{"compound": "YPtAl3", "space_group": "Pnma, no. 62", "method": "r2SCAN", "nearest-neighbour bond length d(Pt–Al) [angstrom]": 2.44, "nearest-neighbour bond length d(Y–Al) [angstrom]": 3.07}
{"compound": "PdCu2Ga8", "space_group": "C2/m", "method": "r2SCAN", "nearest-neighbour bond length d(Cu–Ga) [angstrom]": 2.53, "shortest Ga–Ga distance [angstrom]": 2.54, "nearest-neighbour bond length d(Pd–Ga) [angstrom]": 2.55}
{"compound": "CsCd2MnBr8", "space_group": "P-1, no. 2", "method": "r2SCAN+U+rVV10", "nearest-neighbour bond length d(Mn–Br) [angstrom]": 2.48, "nearest-neighbour bond length d(Cd–Br) [angstrom]": 2.55, "nearest-neighbour bond length d(Cs–Br) [angstrom]": 3.59}
{"compound": "CuGa5", "space_group": "I4/mcm", "method": "r2SCAN", "nearest-neighbour bond length d(Cu–Ga) [angstrom]": 2.49}
{"compound": "calcite-type lutetium borate", "method": "r2SCAN", "nearest-neighbour bond length d(B–O) [angstrom]": 1.38, "nearest-neighbour bond length d(Lu–O) [angstrom]": 2.23}
{"compound": "NaCaMnH6", "space_group": "F-43m, no. 216", "method": "r2SCAN", "nearest-neighbour bond length d(Mn–H) [angstrom]": 1.64, "nearest-neighbour bond length d(Ca–H) [angstrom]": 2.52, "nearest-neighbour bond length d(Na–H) [angstrom]": 2.52}
{"compound": "sodium astatide", "space_group": "Fm-3m, no. 225", "method": "r2SCAN+rVV10", "nearest-neighbour bond length d(Na–At) [angstrom]": 3.29}
{"compound": "Pd4Pt3Ga", "space_group": "C2/m, no. 12", "method": "r2SCAN", "nearest-neighbour bond length d(Pd–Ga) [angstrom]": 2.72, "nearest-neighbour bond length d(Pd–Pt) [angstrom]": 2.73}
{"compound": "AgCuPu2O8", "space_group": "P-1, no. 2", "method": "r2SCAN+U", "nearest-neighbour bond length d(Pu–O) [angstrom]": 1.87, "nearest-neighbour bond length d(Cu–O) [angstrom]": 1.92, "nearest-neighbour bond length d(Ag–O) [angstrom]": 2.03}
{"compound": "CaAu3Sn", "space_group": "P4/nmm, no. 129", "method": "r2SCAN", "nearest-neighbour bond length d(Au–Sn) [angstrom]": 2.61, "nearest-neighbour bond length d(Ca–Au) [angstrom]": 3.29}
{"compound": "La2CoRhGe4", "space_group": "Amm2, no. 38", "method": "r2SCAN", "nearest-neighbour bond length d(Co–Ge) [angstrom]": 2.32, "nearest-neighbour bond length d(Rh–Ge) [angstrom]": 2.43, "nearest-neighbour bond length d(La–Ge) [angstrom]": 3.17}
{"compound": "La2Sc2In2O", "space_group": "I4/mmm, no. 139", "method": "r2SCAN", "nearest-neighbour bond length d(Sc–O) [angstrom]": 2.27, "nearest-neighbour bond length d(La–O) [angstrom]": 2.76, "nearest-neighbour bond length d(Sc–In) [angstrom]": 3.09}